amorphous InGaZnO4, O atom (bonded to 2 In and 1 Zn; to 2 In and 2 Zn without the defect; 2.75 Å from the defect) at an O vacancy holding one H (charge +1; as H on metal; the missing O was bonded to 1 In, 1 Ga and 2 Zn; nearest metals Ga at 1.9 Å, Zn at 2.3 Å, Zn at 2.4 Å, In at 2.5 Å and Zn at 3.2 Å) by DFT (r2SCAN) (remark: not checked against measurements; a learned potential made the glass; without the cell's charged background, about 0.2 eV higher per unit of positive charge; with the core hole its sign may differ) → initial-state O 1s core-level binding energy shift relative to the O average in the defect-free film -0.48 eV, initial-state ΔBE(O 1s) vs. the same atom without the defect -0.13 eV